{"compound": "Mg3CdF8", "space_group": "P2/m", "system": "neutral F vacancy (site 4 of 4), 24-atom cell", "method": "r²SCAN", "mean outward NN displacement Δr around the defect [Å]": 0.210, "largest displacement of a host atom [Å]": 0.677}